Simulation summary

crystal, space group, theory, ⟨q_Bader⟩(Nb) [e], ⟨q_Bader⟩(V) [e], ⟨q_Bader⟩(Se) [e], ⟨q_Bader⟩(S) [e]
NbV3Se2S6, Pmm2, r2SCAN+rVV10, 1.80, 1.45, -0.62, -0.82